Calculated properties

Task: estimate the r2SCAN result for cobalt digermanide (CoGe2) (space group C2/m).
Answer: ⟨q_Bader⟩(Co) -0.26 e and ⟨q_Bader⟩(Ge) 0.13 e

Q: What does r2SCAN give for the 193Ir nuclear gamma resonance (NGR) spectrum of PdIrAs (space group P4/nmm)?
A: The Ir isomer shift δ (vs. Ir metal) is -1.17 mm/s.

Task: estimate the r²SCAN+rVV10 result for Rb2PbHfS4 (space group C2/c).
Answer: per-atom electron population of the occupied S(3p) states 4.9 and normalized first moment of the occupied S 3p projected density of states about the VBM -2.13 eV

Task: estimate the r2SCAN result for Au4Mg3 (space group R-3).
Answer: ⟨q_Bader⟩(Mg) 1.63 e and ⟨q_Bader⟩(Au) -1.22 e

Task: estimate the r²SCAN with spin–orbit coupling result for Sn3S2Br2 (space group C2/m).
Answer: VB spin splitting 0.00 meV, linear-in-k valence-band spin-splitting parameter 0.00 eV Å, conduction-electron spin splitting 0.00 meV and spin-splitting parameter α of the conduction band 0.00 eV Å

Task: estimate the r2SCAN result for CaSrSi4 (space group I-4m2).
Answer: Ca NQCC (absolute value) 0.465 MHz and highest ν_NQR(Ca) 0.100 MHz

Q: What does r²SCAN shifted to the HSE06 gap give for CsSb2F7 (space group C2/c)?
A: The photon energy hν at the 1 per micron onset of direct absorption is 5.92 eV, the calculated offset of the absorption onset above the band gap is 0.17 eV, the photon energy hν at the 10 per micron onset of direct absorption is 5.94 eV, the absorption coefficient at 589 nm from direct transitions is 0.00 per μm and the ideal solar cell efficiency η (thickness L = 0.5 μm, direct absorption) is 0.0 %.

Q: What does r²SCAN+rVV10 shifted to the HSE06 gap give for HfRb2Se3 (space group Cmcm)?
A: The n_a(589 nm) is 2.22, the RI at 589 nm (along b) is 2.26 and the refractive index n in the crystallographic c direction at λ = 589 nm is 2.73.

Q: What does r2SCAN give for NpYTl2O6 (space group Fm-3m)?
A: The bandgap (r2SCAN, SOC not included) is 0.34 eV.

Q: What does r²SCAN+rVV10 give for Fr4O5Te (space group I4)?
A: The ⟨V_Bader⟩(Fr) is 37.3 Å^3, the ⟨V_Bader⟩(O) is 16.8 Å^3 and the ⟨V_Bader⟩(Te) is 11.7 Å^3.

Q: What does r2SCAN give for AlTi4N2S (space group P-6m2)?
A: The colour parameter L* is 78, the CIELAB a* is -3, the b* is 4 and the colour coordinate C* (CIELAB) is 5.

Q: What does r2SCAN give for Sn3Ca5Sr2N2 (space group Cmmm)?
A: The calculated E_g (with SOC) is 0.00 eV.

Task: estimate the r2SCAN result for MnHfGe2 (space group Pbam).
Answer: NN Ge–Ge separation 2.47 Å, Mn–Ge nearest-neighbor distance 2.47 Å and Hf–Ge nearest-neighbor distance 2.74 Å

Task: estimate the r2SCAN result for thorium orthogermanate (ThGeO4) (space group I41/amd).
Answer: per-atom electron population of the occupied Th(6d) states 1.3, normalized first moment of the occupied Th 6d projected density of states about the VBM -2.70 eV, per-atom electron population of the occupied Th(5f) states 0.6, normalized first moment of the occupied Th 5f projected density of states about the VBM -1.70 eV, per-atom electron population of the occupied Ge(4s) states 0.6 and normalized first moment of the occupied Ge 4s projected density of states about the VBM -6.44 eV

Q: What does r2SCAN give for Zr3Au4Sn4 (space group I-42m)?
A: The n-type DOS effective mass is 1.5 m₀, the electron effective density of states (Nc) at 300 K is 4.5e+19 per cm³, the energy difference between the first and second conduction bands is 0.00 eV, the effective hole mass is 0.53 m₀, the m*_DOS,h is 1.5 m₀ and the valence-band effective DOS at 300 K is 4.8e+19 per cm³.

Task: estimate the r2SCAN result for YbCu2Ge2 (space group I4/mmm).
Answer: interband contribution to ε_2 at 0.5 eV 68, interband contribution to ε_2 at 0.75 eV 63, interband contribution to ε_2 at 1 eV 24, interband contribution to ε_2 at 1.25 eV 14, interband contribution to ε_2 at 1.5 eV 10 and interband contribution to ε_2 at 2 eV 12

Task: estimate the HSE06 result for WBa3N4 (space group Pbca).
Answer: calculated smallest direct band-gap energy E_g,dir 2.93 eV, calculated E_g (with SOC) 2.92 eV and calculated direct band gap with SOC 2.92 eV

Q: What does r2SCAN give for AlNbTa2B8 (space group P6/mmm)?
A: The interband contribution to ε_2 at 0.5 eV is 85, the interband contribution to ε_2 at 0.75 eV is 46, the interband contribution to ε_2 at 1 eV is 31, the interband contribution to ε_2 at 1.25 eV is 25, the interband contribution to ε_2 at 1.5 eV is 29 and the interband contribution to ε_2 at 2 eV is 19.

Task: estimate the r2SCAN result for Na2SnCO7S (space group P21/m).
Answer: ⟨V_Bader⟩(Na) 9.3 Å^3, ⟨V_Bader⟩(Sn) 22.1 Å^3, ⟨V_Bader⟩(C) 3.5 Å^3, ⟨V_Bader⟩(S) 3.5 Å^3 and ⟨V_Bader⟩(O) 17.0 Å^3

Q: What does r²SCAN+rVV10 give for SbNH3F6 (space group C2/c)?
A: The ⟨V_Bader⟩(Sb) is 8.1 Å^3, the ⟨V_Bader⟩(N) is 10.9 Å^3, the ⟨V_Bader⟩(H) is 2.1 Å^3 and the ⟨V_Bader⟩(F) is 14.7 Å^3.

Q: What does r2SCAN give for InHf2 (space group I4/mmm)?
A: The elastic shear modulus is 42.3 GPa, the Young's modulus (Y) is 113 GPa, the transverse contraction ratio is 0.34, the mass per unit volume is 11.9 g cm⁻³, the bulk modulus is 114 GPa and the universal anisotropy factor A_U is 9.9.

Q: What does r2SCAN give for Ir2RhCoLa8 (space group P2/m)?
A: The density of states at the Fermi level with spin-orbit coupling is 0.71 per eV per atom and the binding energy per atom relative to free atoms (SOC included) is 4.92 eV/atom.

Task: estimate the r2SCAN result for Y6PSe5 (space group C2/m).
Answer: unscreened free-electron (Drude) plasma energy 3.51 eV, lowest bare plasma energy over all polarisations 3.00 eV, lowest plasmon energy 16.84 eV, −Re(ε)/Im(ε) at a wavelength of 633 nm 1.2, percentage of solar radiation absorbed by an opaque slab 43 % and light transmittance τ_v of a 10 nm layer 76 %

Q: What does r²SCAN with spin–orbit coupling give for CuFeMg4La2 (space group Amm2)?
A: The MAE per unit volume is 0.19 MJ/m³, the E_MCA is 0.23 meV per magnetic atom and the spin part of the magnetisation is 0.12 T.

Q: What does r²SCAN+rVV10 give for Bi2Sr4S (space group I4/mmm)?
A: The n-type DOS effective mass is 0.11 m₀, the electron effective density of states (Nc) at 300 K is 9.5e+17 per cm³, the energy difference between the first and second conduction bands is 0.35 eV, the effective hole mass is 0.41 m₀, the m*_DOS,h is 0.63 m₀ and the valence-band effective DOS at 300 K is 1.3e+19 per cm³.

Q: What does r2SCAN give for In7Ni5La (space group Imm2)?
A: The interband contribution to ε_2 at 0.5 eV is 84, the interband contribution to ε_2 at 0.75 eV is 54, the interband contribution to ε_2 at 1 eV is 40, the interband contribution to ε_2 at 1.25 eV is 28, the interband contribution to ε_2 at 1.5 eV is 23 and the interband contribution to ε_2 at 2 eV is 18.

Task: estimate the r2SCAN result for the 119Sn nuclear gamma resonance (NGR) spectrum of Sn3ZnLa3 (space group C2/m).
Answer: mean isomer shift δ with respect to CaSnO3 or SnO2 1.94 mm/s

Task: estimate the r2SCAN result for W2Cr (space group I4/mmm).
Answer: reflectance at 450 nm 60 %, reflectance at 550 nm 57 %, reflectance at 633 nm 59 % and reflectance at 650 nm 60 %

Q: What does r²SCAN+U give for MnScPaO6 (space group P312)?
A: The m_e* is 15.00 m₀.

Q: What does r2SCAN give for Al2Cu2La3 (space group Immm)?
A: The D(E_F) is 0.70 per eV per atom.

Task: estimate the r2SCAN result for Nb3WIr4 (space group Pmmm).
Answer: Drude plasma frequency 6.53 eV, Fermi-surface rms average of v_F 6.10 ×10⁵ m/s, electrical resistivity times electron MFP 7.61 ×10⁻¹⁶ Ω m², ω_p,min 5.91 eV, largest intraband plasma frequency 7.04 eV and electrical resistivity times electron mean free path (ρ·λ) for transport along the best axis 7.03 ×10⁻¹⁶ Ω m²

Q: What does r²SCAN+U+rVV10 give for MoO5P (space group P4/n)?
A: The local magnetic moment on Mo is 0.43 μB.